compound; space group; functional; calculated band gap [eV]
SnHg3S4; I-42m; HSE06; 1.25